Computed values

- RbLiZnO₂ (C2/m): r2SCAN+D3(BJ) enthalpy of formation -1.73 eV atom⁻¹
- LaIr₂Al₃ (Cmcm): PET-OMat-S (machine-learned potential) enthalpy of formation -0.84 eV atom⁻¹
- RhPtCu2 (R3m), (11-20) surface, 6.6 Å film: HSE12 (remark: doubtful) electronic DOS in a window of about ±0.2 eV centered on the Fermi energy 0.384 states/eV per atom
- InGa4Al2As7 (R3m), neutral Ga vacancy (site 3 of 4), 42-atom cell, from the pure elements: r2SCAN+D3(BJ)-ATM (remark: doubtful: it includes the strain energy of another functional's geometry) E_f 3.90 eV
- Ba4PdCuZn2 (P-6m2), (11-20) surface, 11.2 Å film: HSE calculated band gap 0.00 eV
- Zr₆C₂N (P-31m), niobium substituting for zirconium, substitution level 1/18: GGA-PBEsol electronic DOS in a window of about ±0.4 eV centered on the Fermi energy 0.837 states/eV per atom
- AuCu3Sn4 (P-3m1), (10-10) surface, 10.8 Å film: r²SCAN surface energy γ 0.80 J m⁻²
- FrTl₃I₄ (Cmmm): DD-RSH-CAM calculated largest eigenvalue gap in the neighborhood of the Fermi level 3.876 eV, calculated energy gap between occupied and unoccupied states 3.876 eV
- tetragonal SiS₂: GGA-PBEsol elastic constant C44 32.52 GPa, VRH Poisson's ratio 0.212, speed of sound (longitudinal, polycrystalline) 4.744 km/s, polycrystalline transverse sound velocity 2.868 km/s, elastic Debye temperature θD 338.5 K
- MgV₄AlC₂ (P-6m2), (11-20) face, 4.4 Å thick film: HSE (remark: doubtful: it includes the strain energy of another functional's geometry) surface energy γ 2.45 J m⁻²
- WMnPd14 (P4/mmm), neutral Pd vacancy (site 3 of 5), 32-atom cell: r²SCAN electronic DOS in a window of about ±0.4 eV centered on the Fermi energy 0.985 states/eV per atom, spin polarization near the Fermi level -3.89 %, total magnetization of the cell 9.358 μB, maximum atom-resolved spin moment 4.261 μB
- BaNi₂Cu₃ (Cmcm): r²SCAN a-axis lattice constant 10.16 angstrom, b-axis length 7.942 angstrom, c-axis length 4.897 angstrom
- V₄Co₄SiGe₃ (P-43m): SCAN directionally averaged hole effective mass (harmonic mean) 1.322 m_e
- chalcopyrite CuGaTe₂, arsenic substituting for gallium, 25% As-doped: DSH calculated largest eigenvalue gap in the neighborhood of the Fermi level 1.045 eV, calculated energy gap between occupied and unoccupied states 1.045 eV [expt.: undoped CuGaTe2 (chalcopyrite, I-42d): band gap = 1.23 eV]
- NiIn₆Bi₂ (P-62m), (10-10) face, 13.8 Å thick film: r²SCAN average distance from each atom to its closest neighbor 2.826 angstrom, film thickness (nucleus to nucleus) 11.58 angstrom, smallest interatomic separation 2.639 angstrom
- Zr₆AuSn₂ (P31m), neutral gold on the zirconium site (13-fold site), 27-atom simulation cell: r²SCAN electronic DOS in a window of about ±0.4 eV centered on the Fermi energy 0.876 states/eV per atom